Compound	Space group	System	Functional	Remark	Result	expt.
ordered ZrS1.8Se0.2	No. 156	at the lattice parameters of Sn5S9Se	PBE+D3(BJ)	-	mean distance to the nearest neighbour 2.575 Å; mean distance from the Zr site to its 6 nearest neighbours 2.580 Å	-
FePt2Cu	No. 47	under uniaxial strain of +2% in the [010] direction, other dimensions fixed	PBEsol	-	density of states within about 0.4 eV of the Fermi level 0.742 states/eV per atom; largest spin moment on one atom 3.104 μB; uniaxial stress, positive in tension 5.826 GPa	-
MnSO4	Cmcm	+0.75% biaxial strain in the (100) plane	PET-OMat-S+D3(BJ) (machine-learned potential)	-	energy relative to the unstrained cell 0.384 meV/atom; mean in-plane stress, positive in tension 0.679 GPa	-
KScSTe	No. 160	-	PET-OMat-S (machine-learned potential)	-	elastic constant C44 23.19 GPa	-
ordered Sn1.5Ge0.5C	No. 44	-	MACE-MPA-0 (machine-learned potential)	-	shear modulus (Hill average) 34.88 GPa; Young's modulus (Hill average) 92.90 GPa	-
ordered W0.75Mo0.25SeTe	No. 6	-	LDA	doubtful	mean electron effective mass 0.49 electron masses	-
Fe3Co2Mn	No. 164	-	LDA	-	density of states within about 0.2 eV of the Fermi level 1.143 states/eV per atom; spin polarisation near the Fermi level 19.22 %; largest spin moment on one atom 2.570 μB	-
CrPdOSe	No. 6	uniaxial [100] strain of +3%	LDA	-	density of states within about 0.4 eV of the Fermi level 0.673 states/eV per atom; largest spin moment on one atom 2.002 μB; energy relative to the unstrained cell 3.795 meV/atom; uniaxial stress, positive in tension 3.020 GPa	-
spinel CdY2Se4	Fd-3m	-	r2SCAN	-	computed smallest direct gap 1.084 eV	-
GeSiO4	Ima2	-	HSE06@PBE	-	computed band gap 5.83 eV	-
Ta2O5	I4/mmm	at 6 GPa	PBE	-	lattice constant a 5.266 Å; lattice constant c 9.346 Å; density 5.662 g/cm³; mean distance to the nearest neighbour 1.898 Å; shortest distance from Ta to its first shell of neighbours 1.868 Å; longest distance from Ta to its first shell of neighbours 1.920 Å	Ta2O5 (phase not stated) at ambient pressure: density = 8.2 g/cm³ (printed as specific gravity)
Cd3Mn2Te5	R-3m	no spin	PBE	-	computed band gap 0.00 eV	-